PBEsol on HSE06 geometries gives a nearest-neighbor Be_Al–Zn_Al pair in wurtzite aluminium nitride (charge +1, spin 3/2, about Cs symmetry, nucleus: N with 3 Al at 1.90 to 1.93 Å and 1 Zn at 2.11 Å, 5.29 Å from the atom with the most spin) (remark: a lower, rearranged state exists; a state with opposed spins is lower; the ground state is unsure; not a gapped ground state in this method) an isotropic ¹⁴N hyperfine coupling a of 2.97 MHz, an axial ¹⁴N hyperfine coupling b (A∥ = a + 2b) of 5.58 MHz, a quadrupole coupling eQVzz/h of ¹⁴N of 3.48 MHz and a net spin on the atom (in its Voronoi cell) of 0.381 electrons.
PBEsol on HSE06 geometries gives a nearest-neighbor Sn_Ga–H_i pair in wurtzite gallium(III) nitride (P6_3mc) (charge +1, spin 1/2, about Cs symmetry, nucleus: N with 3 Ga at 1.95 to 1.96 Å and 1 Sn at 2.07 Å, 2.07 Å from the atom with the most spin, mean of 2 alike) (remark: this charge is never the stable one) an isotropic ¹⁴N hyperfine coupling a of 26.1 MHz, an axial ¹⁴N hyperfine coupling b (A∥ = a + 2b) of 4.85 MHz, a quadrupole coupling eQVzz/h of ¹⁴N of 0.55 MHz and a net spin on the atom (in its Voronoi cell) of 0.099 electrons.
PBEsol on HSE06 geometries gives C on N's site next to a vacancy of B in BN (F-43m) (charge 0, spin 1, about C3v symmetry, nucleus: N with 4 B at 1.56 to 1.58 Å, 2.47 Å from the atom with the most spin, mean of 3 alike) an isotropic ¹⁴N hyperfine coupling a of 2.35 MHz, an axial ¹⁴N hyperfine coupling b (A∥ = a + 2b) of 1.13 MHz, a quadrupole coupling eQVzz/h of ¹⁴N of 0.25 MHz and a net spin on the atom (in its Voronoi cell) of 0.035 electrons.
DFT-HSE06 gives a nearest-neighbor Al_Si–B_Si pair in sinoite (disilicon dinitride oxide) (charge -1, spin 1/2, about C1 symmetry, nucleus: N with 3 Si at 1.72 to 1.74 Å, 2.85 Å from the atom with the most spin) an isotropic ¹⁴N hyperfine coupling a of 4.10 MHz, an axial ¹⁴N hyperfine coupling b (A∥ = a + 2b) of 1.59 MHz, a quadrupole coupling eQVzz/h of ¹⁴N of -2.22 MHz, a field-gradient asymmetry η of 0.19, a net spin on the atom (in its Voronoi cell) of 0.027 electrons and a net s spin on the atom (in its PAW sphere) of 0.002 electrons.